DFT results

Formula	Symmetry	System	Theory	Remark	Isotropic ²⁹Si hyperfine coupling a [MHz]	Axial ²⁹Si hyperfine coupling b (A∥ = a + 2b) [MHz]
diamond cubic Si	Fd-3m	Pt on Si's site next to S on Si's site, charge +1, spin 1/2, about C1 symmetry, nucleus: Si with 4 Si at 2.35 to 2.37 Å, 5.97 Å from the atom with the most spin	DD-PBE0 on HSE06 geometries	the isotropic part lacks core polarization	-21.0	-3.10
beta-Si3N4	P63/m	Pb on Si's site, charge -1, spin 1/2, about Cs symmetry, nucleus: Si with 4 N at 1.66 to 1.76 Å, 3.22 Å from the atom with the most spin, mean of 2 alike	PBEsol on HSE06 geometries	this charge is never the stable one; the isotropic part lacks core polarization	3.19	-1.26
4H-SiC	P63mc	C on Si's site next to interstitial C, 4H polytype, charge -1, spin 1/2, on the quasi-cubic site of Si, about Cs symmetry, nucleus: Si with 4 C at 1.83 to 1.89 Å, 2.67 Å from the atom with the most spin, mean of 2 alike	r2SCAN on HSE06 geometries	the isotropic part lacks core polarization	-61.2	-4.14
hafnon (hafnium silicate)	-	fluorine replacing oxygen next to nitrogen replacing oxygen (F_O–N_O), charge -1, spin 1/2, about Cs symmetry, nucleus: Si with 1 N at 1.63 Å, 2 O at 1.65 Å and 1 Si at 2.64 Å, with the most spin	r2SCAN on HSE06 geometries	this charge is never the stable one; the isotropic part lacks core polarization	-540	-45.9
zinc-blende GeSi	F-43m	vanadium interstitial, an ordered alloy, charge 0, spin 1/2, about C3v symmetry, nucleus: Si with 4 Ge at 2.39 to 2.48 Å and 1 V at 2.43 Å, 2.43 Å from the atom with the most spin, mean of 3 alike	HSE	the ground state is unsure; the isotropic part lacks core polarization	76.0	1.74
α-quartz SiO2	P3221	Re on Si's site, charge 0, spin 1/2, about C2 symmetry, nucleus: Si with 4 O at 1.61 to 1.62 Å, 3.11 Å from the atom with the most spin, mean of 2 alike	HSE	the isotropic part lacks core polarization	-20.9	-1.79